DFT results

r²SCAN+rVV10 gives Al(100) slab, initially bare, with I surface coverage of 0.8 atoms per square nanometre (1.27 nm² surface cell) (remark: from a provisional projection) a bond-averaged I-Al ICOHP for added I atoms with Al coordination number 2 of -2.93 eV and a mean I-Al bond order (ICOBI) for added I bonded to 2 Al of 0.50.